HSE06 hybrid DFT predicts that TlInCd2F4Cl2 (#107) (at 1 GPa) has a V/N of 21.3 Å³/atom.
HSE06 hybrid DFT predicts that Ru2TiMoSi4 (#6) has a calculated band gap of 0.00 eV.
HSE06 hybrid DFT gives In3Al2P3As2 (#44) (-2% biaxial strain in the (001) plane) a V/N of 24.0 Å³/atom.
DFT (PBEsol) gives CuAl5 (P-62m) a (ρλ)_c of 5.325 10⁻¹⁶ Ω m².
r2SCAN+rVV10 predicts that Sn3Si3N8 (R-3m) has a reciprocal of the direction-averaged inverse hole effective mass of 1.076 m_0.
PET-MAD-S 1.6+D3(BJ) (machine-learned potential) predicts that Rb2PdF3Br (#38) (remark: doubtful: it relaxed to a cell whose proportions differ from the given one's by over 8%) has an E_form of -2.20 eV/atom.
PET-MAD-S 1.6 (machine-learned potential) predicts that Ba2N2Br (#15) (-0.8% uniaxial strain along [100]) (remark: without LO-TO splitting) has a top zone-centre optical mode of 1349 1/cm.
MS-PBEl predicts that TaWMo2N4 (#25) has a near-Fermi-level density of states (DOS, window half-width ≈ 0.2 eV) of 0.467 states/eV per atom.
PET-MAD-S 1.6 (machine-learned potential) gives AgBr (#136) (remark: doubtful: it relaxed to a cell whose proportions differ from the given one's by over 8%) an E_form of -0.51 eV/atom. As measured, AgBr (Fm-3m) has a formation enthalpy of -100.4 kJ/mol (298.15 K).
HISS+SOC gives Mg2LaZn2 (I4/mmm) (-3% biaxial strain in the (110) plane) a near-Fermi-level density of states (DOS, window half-width ≈ 0.2 eV) of 0.629 states/eV per atom and a mean in-plane stress (negative in compression) of -3.664 GPa.
HSE06 hybrid DFT predicts that Ru2Si3 (#139) has a near-Fermi-level density of states (DOS, window half-width ≈ 0.2 eV) of 0.221 states/eV per atom, a spin polarisation near the Fermi level of 45.97 % and a largest on-site spin moment of 0.726 μ_B.
r2SCAN meta-GGA gives Ag3TiF7 (#8) a calculated direct band gap of 2.232 eV.